Within DD-PBE0 on HSE06 geometries, the point defect Ta_Al in corundum (alumina) (charge -1, spin 3/2, about C3 symmetry, nucleus: Al with 6 O at 1.84 to 2.01 Å, 3.51 Å from the atom with the most spin, mean of 3 alike) is found to have a ²⁷Al quadrupolar coupling constant of -6.96 MHz and a site spin magnetisation (Voronoi-cell integration) of 0.005 electrons.